Computed values

Task: estimate the PET-OMat-S (machine-learned potential) result for ordered Si$_{0.5}$Ge$_{0.3}$Sn$_{0.2}$ (R3m, no. 160) (pressure: 4 GPa) (remark: without LO-TO splitting).
Answer: highest zone-center phonon 493 cm⁻¹